RPBE gives a (101) slab of rhenium silicide Re2Si (Pnma) a RPBE adsorption energy of O of -0.72 eV.